Computed values

## rhombohedral In₃Ga₅P₆As₂ [R3m, rhombohedral], neutral indium vacancy defect (site 1 of 3), 48-atom cell
DFT-PBEsol results
calculated gap between filled and empty levels: 0.000 eV

## tetragonal IrNi₂Zn₄ [I4/mmm, tetragonal], substitutional manganese impurity at the iridium site, 1 in 4
DFT-PBEsol results
density of states within about 0.4 eV of the Fermi level: 0.444 states/eV per atom
spin polarisation near the Fermi level: -19.47 %
net spin moment of the cell: 2.756 μB
largest spin moment on one atom: 2.624 μB

## rhombohedral Ag₇Cu₂ [R3̄, rhombohedral], substitutional cadmium impurity at the copper site, 1 in 8
HSEsol results
remark: doubtful
density of states within about 0.4 eV of the Fermi level: 0.195 states/eV per atom

## antiperovskite Ca₃SnO, substitutional sulfur impurity at the tin site, 1 in 7
LAK results
remark: doubtful: it includes the strain energy of another functional's geometry
substitution energy: 0.15 eV

## triclinic Ag₄Cu₅ (001) surface [P1̄, triclinic], 5.8 Å film
DFT-r2SCAN results
remark: doubtful
density of states within about 0.2 eV of the Fermi level: 0.274 states/eV per atom

## W2VReS8 [Pmm2], As substituting for S (site 4 of 4), 1 in 16
HSE06+D3(BJ) results
remark: doubtful: it includes the strain energy of another functional's geometry
substitution energy: 2.11 eV

## tetragonal Cs₂IrClBr₅ (100) surface [I4mm, tetragonal], 11.0 Å film
BEEF-vdW results
work function: 6.12 eV

## La2TiIr4Ge3 [C222], Cu substituting for Ir (site 1 of 3), 1 in 12
DFT-HSE06 results
remark: doubtful: it includes the strain energy of another functional's geometry
substitution energy: 1.52 eV

## rhombohedral Ti₄Pt₃NiGe₄ [R3m, rhombohedral], substitutional palladium impurity at the nickel site, 1 in 4
optB88-vdW results
remark: doubtful: it includes the strain energy of another functional's geometry
substitution energy: 0.05 eV

## triclinic AsTeS₂ [P1, triclinic], substitutional iodine impurity at the sulfur site (site 1 of 4), 25% I
r²SCAN+D3(BJ) results
calculated gap between filled and empty levels: 0.000 eV

## tetragonal Zr₂Si [I4/mcm, tetragonal], substitutional sodium impurity at the silicon site, 25% Na
PBEsol+SOC results
density of states within about 0.4 eV of the Fermi level: 0.790 states/eV per atom

## trigonal SrMnTeO₆ [P312, trigonal], neutral hydrogen at an interstitial site, 27-atom cell, from the pure elements
DFT-HSE06 results
remark: doubtful: it includes the strain energy of another functional's geometry
defect formation energy: 0.47 eV

## tetragonal HfGeO₄ [I4₁/amd, tetragonal]
DFT-PBEsol results
elastic Debye temperature: 508.2 K

## Fe2Ir [C2/m], (100) surface, 12.5 Å film
HISS results
net moment: 2.47 μB per atom

## tetragonal Ba₂In₃Ga₄Sn [P4̄m2, tetragonal], neutral native gallium interstitial, 30-atom cell, from the pure elements
SG4 results
remark: doubtful: it includes the strain energy of another functional's geometry
defect formation energy: 1.41 eV

## In4GaAl2P7 [Imm2], neutral Al vacancy (site 1 of 2), 28-atom cell
DFT-HSE06 results
mean outward shift of the defect site's first shell of neighbours: -0.329 Å
largest shift of a host atom: 1.281 Å

## Mg2SiO4 [Fd-3m], Pb substituting for Mg, 1 in 8
DFT-HSE06 results
substitution energy: 7.24 eV

## Pt4NaNi11 [Amm2], close pair
SevenNet-l3i5 (machine-learned potential) results
interaction energy of the pair (negative for attraction): -0.240 eV

## trigonal HfPt₂O₆ [P3̄1m, trigonal], neutral native hafnium interstitial, 27-atom cell
r²SCANh results
calculated gap between filled and empty levels: 0.812 eV

## triclinic Ta₃Nb₃AsP₅ [P1, triclinic], substitutional tungsten impurity at the tantalum site (next to 4 As and 2 P), 1 in 12
PET-MAD-S 1.6 (machine-learned potential) results
substitution energy: 1.35 eV

## trigonal SrBeSbH [P3m1, trigonal]
PET-OMat-S (machine-learned potential) results
lowest optical phonon at the zone centre (negative if imaginary): 119.0 cm⁻¹

## AgZn2BO4 [I-42m]
MACE-MPA-0 (machine-learned potential) results
energy of formation: -1.57 eV per atom

## CoAl [P213]
DFT (LDA) results
density of states within about 0.2 eV of the Fermi level: 0.796 states/eV per atom

## BaCaZnBi2 [Cmc21]
PET-OMat-S (machine-learned potential) results
shear modulus (Hill average): 18.66 GPa
Young's modulus (Hill average): 46.56 GPa
Poisson's ratio (Hill average): 0.247
longitudinal speed of sound in a polycrystal: 2.937 km/s
transverse speed of sound in a polycrystal: 1.702 km/s
elastic Debye temperature: 173.5 K

## trigonal HfTaNbN₃ [P3m1, trigonal], neutral hafnium vacancy defect (site 1 of 2), 48-atom cell, from the pure elements
MACE-MPA-0 (machine-learned potential) results
defect formation energy: 2.12 eV

## tetragonal Y₅ScIn₂N₂ [I4/mmm, tetragonal]
DFT-PBEsol results
density of states within about 0.4 eV of the Fermi level: 0.408 states/eV per atom
energy of mixing from Sc3InN and Y3InN in the Pm-3m structure: 13.15 meV/atom

## tetragonal TiFe₃Al₂ (101) surface [P4/mmm, tetragonal], 10.9 Å film
PET-OMat-S (machine-learned potential) results
surface energy: 2.31 J/m²

## cubic Li₃SrTa₄O₁₂ [Im3̄, cubic], substitutional copper impurity at the lithium site, 1 in 6
DFT-r2SCAN results
lattice constant a: 7.656 Å
mean distance from the doped site to its 4 nearest neighbours: 2.135 Å
change in volume per atom: 0.271 %

## tetragonal ZrGaAl₂ [I4/mmm, tetragonal], substitutional zinc impurity at the gallium site, 1 in 9
HSEsol results
density of states within about 0.4 eV of the Fermi level: 0.269 states/eV per atom

## orthorhombic ordered Mg₀.₂₅Zn₀.₇₅O [Pmmm, orthorhombic]
DFT-PBEsol results
energy of formation: -1.74 eV per atom

## cubic CsNa₂Bi (110) surface [Fm3̄m, cubic], 8.6 Å film
DFT-r2SCAN results
ionization potential: 2.82 eV

## monoclinic MnGe₂Cl₆ [C2/m, monoclinic], neutral hydrogen at an interstitial site, 27-atom cell, from the pure elements
rev-vdW-DF2 results
defect formation energy: 1.32 eV